Calculated properties

crystal, space group, case, theory, remark, result
bcc Mo Σ3 (111)[1-10] symmetric tilt grain boundary containing Be solute, -, "most stable site, one solute atom per 0.69 nm²", r²SCAN, -, minimum Be-Mo distance from the solute 2.21 Å; Bader charge of the beryllium solute 1.08 e; Voronoi atomic volume of segregated Be 12.6 Å3
"7.6×10²⁰ cm⁻³ Be-doped SiC (polytype 3C, F-43m, Si-site dopant fraction 1.56%)", -, "periodic array of neutral dopants, at the undoped r2SCAN lattice, site symmetry 3m, no spin-orbit coupling", LAK on r2SCAN geometries, "the same calculation in HSE06 missed its lab check; another form is close in energy, and other methods may prefer it", "computed band-gap change ΔE_g for jellium hole doping of the pure host to the same carrier concentration 0.021 eV; hole optical mass in the jellium-doped pure host at equal carrier density 0.693 m_e; unscreened plasma frequency ħω_p (undoped host, same hole density, compensating jellium) 1.23 eV"
In dangling bond (backed by two P and one O) with Si in place of the In near the interface of Al2O3 on In-terminated InP(001), -, "0.4 Å into the InP from interface 1, the upper cation-terminated (001) face of InP against Al2O3", HISS, one site in one model; shallow levels aren't counted; the defect moves or rebonds away from this site, "stable charge state at the VBM of InP 2 e; q(E_F = E_CBM), InP 0.00 e"
cubic InP, F-43m, "Na on the In site, net spin 0 μB at charge 0 and 1 μB at charge -1", HSE, the spin is unsure; one vibration describes it poorly; from an extrapolated curve; such values missed their lab check, "Huang–Rhys factor for lattice relaxation after the charge-state change -1 → 0, evaluated in charge state 0 25; Huang–Rhys factor for lattice relaxation after the charge-state change 0 → -1, evaluated in charge state -1 67"
polar Pca2₁ phase of HfO2 with 6.25 cat.% Mg and 6.25 cat.% Mo, -, "stress-free, one quasi-random Hf28Mg2Mo2O64 cell", HSE, not checked against measurements, "K_VRH 168 GPa; Hill shear modulus, G_H 100 GPa"
interstitial H in amorphous In-Ga-Mg oxide (In:Ga:Mg = 1:1:1), -, mean over samples, HISS + transition-state theory with r2SCAN prefactors, "a learned potential made the glass; the activation energy is too high, to judge by measurements on In-Ga-Zn oxides", "log D (base 10, D in cm²/s) for the +1 charge state at 100 °C -21.0; log D (base 10, D in cm²/s) for the +1 charge state at 200 °C -16.7; log D (base 10, D in cm²/s) for the +1 charge state at 300 °C -13.9; log D (base 10, D in cm²/s) for the +1 charge state at 400 °C -12.0"
AlF3(s), R-3c, etch reaction AlF3(s) + 2 CF3COOH(g) → AlF(CF3COO)2(g) + 2 HF(g), RPBE//r2SCAN+rVV10, only r2SCAN+rVV10 has a lab check's verdict, "overall reaction energy, normalised to the number of atoms removed 2.04 eV"
bare monoclinic-phase HfO2 (-111) substrate, -, "C atom (bonded to 3 H and N; C-N 1.46 Å) of intact adsorbed Sn(NMe2)4, coverage 0.76 per nm²", PBEsol ΔSCF on r2SCAN+rVV10 geometries, not checked against measurements, C 1s core-level shift relative to C bonded to 3 H and N in gas-phase Sn(NMe2)4 -0.16 eV
bare Ru(0001) surface, -, "C atom (bonded to O and Cr; one of 3 alike) of intact adsorbed Cr(CO)6, coverage 0.99 per nm²", r2SCAN ΔSCF on r2SCAN+rVV10 geometries, "not checked against measurements; at best metastable, as a reacted form is lower", "C 1s BE shift (adsorbate-free surface WF added, ref. C bound to O and Cr in Cr(CO)6 gas) -2.43 eV; initial-state part of the C 1s shift (relative to C bonded to O and Cr in gaseous Cr(CO)6, after adding the adsorbate-free surface's work function) 0.11 eV; final-state (screening) part of the C 1s shift (relative to C bonded to O and Cr in gaseous Cr(CO)6, after adding the adsorbate-free surface's work function) -2.54 eV"
α-Ge, -, "substitutional Ga adjacent to substitutional Ga, net spin 1 μB at charge -1 and 0 μB at charge -2", HISS, the pair isn't bound at some charges; from an extrapolated curve; such values missed their lab check, "E_rel (q = -1, from the q = -2 geometry) 0.16 eV; Huang–Rhys factor for lattice relaxation after the charge-state change -2 → -1, evaluated in charge state -1 9.1"
"SiO2(101) (α-cristobalite, 4.9 single silanols/nm²)", -, "gain peak (mostly the C-H stretch of CH3 bonded to N) in the infrared difference spectrum (after less before, reacting groups only, field normal to the surface, 20 cm-1 line width) of the step Zr-O-H* + Hf(NMe2)4 → Zr-O-Hf(NMe2)3* + HNMe2 (earlier: ZrCl4 binds at O-H and loses Cl as HCl, then H2O replaces the grafted group's Cl with OH, releasing HCl (three times)), 1.6 nm² cell", r2SCAN+rVV10, such values missed their lab check in r2SCAN+rVV10; the product may have lower forms, vibrational frequency in the harmonic approximation 3011 cm⁻¹
a-In-Ga-O (cation ratio In:Ga = 3:1), -, "O atom (bonded to 4 In; 3.97 Å from the defect) at interstitial H (charge -1; as H on metal; nearest metals In at 1.8 Å, In at 2.1 Å, In at 2.3 Å, In at 2.8 Å and In at 3.5 Å)", HSE06 on r2SCAN geometries, such values missed their lab check; a learned potential made the glass; usually not the lowest form at this charge, electric quadrupole coupling constant C_Q of the O-17 nucleus -1.45 MHz